[PBEsol+DMFT at 600 K, paramagnetic] perovskite VKF3, double counting: following, kelvin: 600: DMFT-calculated electronic gap of the paramagnet = 4.1 eV, maximum single-axis long-lived local moment of the paramagnetic phase from DMFT = 3.0 μ_B, highest DMFT-calculated instantaneous local moment along the quantization axis = 3.00 μ_B
[GGA-PBE] Er2MgGe2 (P4/mbm): volume = 22 Å³/atom